First-principles data

With one-shot HSE06 on r²SCAN+rVV10 orbitals and geometries, we obtain for a free-standing (112) film of 8 cation layers cut from tetragonal (P42/nmc) HfO2 (indexed on a 3.6 × 3.6 × 5.2 Å cell, with 1 × (O replaced by NH) on each face per 36 Å² cell) (remark: not checked against measurements; it may have no barrier to the lower form; sensitive to the arrangement of H; only metastable; the k-mesh can miss a band edge) an ionisation energy (mean of both faces) of 6.29 eV, an electron affinity (mean of both faces) of 1.65 eV and a theoretical band gap (counting any surface states) of 4.64 eV.

With one-shot HSE06 on r²SCAN+rVV10 orbitals and geometries, we obtain for an unsupported (111) nanosheet comprising 2 cationic layers of orthorhombic Pca21-ZrO2 (polarization along c, per 46 Å² cell: 4 H2O on each side, 1 H⁺ removed from the positive side and added to the negative side) (remark: not checked against measurements; some molecules are loosely bound and turn easily; sensitive to the arrangement of H; the k-mesh can miss a band edge) an ionisation energy (polarization's positive face) of 7.00 eV, an ionisation energy (polarization's negative face) of 6.35 eV, an electron affinity (polarization's positive face) of 1.18 eV, an electron affinity (polarization's negative face) of 0.53 eV and a theoretical band gap (counting any surface states) of 5.82 eV.

With r²SCAN+rVV10, we obtain for a free-standing (100) film of 4 cation layers cut from non-polar orthorhombic (Pbcn) Hf0.5Zr0.5O2 (indexed on a 4.9 × 5.7 × 5.2 Å cell, Hf and Zr in alternate planes, bare) (remark: the same calculation in HSE06 missed its lab check; the k-mesh can miss a band edge) an ionisation energy (from the bulk band edge, mean of both faces) of 7.97 eV.

Calculations on a free-standing (001) film of 6 cation layers cut from θ (C2/m) Al2O3 (indexed on a 11.8 × 2.9 × 5.6 Å cell, 2×1 cell, with 1 × (O added as a peroxide) on each face per 34 Å² cell) with one-shot HSE06 on r²SCAN+rVV10 orbitals and geometries (remark: this method missed its lab check; the k-mesh can miss a band edge) yield an ionisation energy (from the bulk band edge, mean of both faces) of 8.44 eV.

With one-shot HSE06 on r²SCAN+rVV10 orbitals and geometries, we obtain for a free-standing rutile (P42/mnm) TiO2(100) slab with 6 cation layers (-2% in-plane biaxial strain, unpassivated) (remark: this method missed its lab check; the k-mesh can miss a band edge) an ionisation energy (from the bulk band edge, mean of both faces) of 8.57 eV.

With one-shot HSE06 on r²SCAN+rVV10 orbitals and geometries, we obtain for a free-standing (100) film of 12 cation layers cut from rock salt (Fm-3m) ZnO (bare) (remark: this method missed its lab check; the k-mesh can miss a band edge) an ionisation energy (from the bulk band edge, mean of both faces) of 6.32 eV.

With r²SCAN+rVV10, we obtain for a free-standing (001) film of 5 cation layers cut from α-PbO2-type (Pbcn) GeO2 (indexed on a 4.3 × 5.3 × 4.8 Å cell, bare) (remark: the same calculation in HSE06 missed its lab check; the k-mesh can miss a band edge) an ionisation energy (from the bulk band edge, mean of both faces) of 9.05 eV.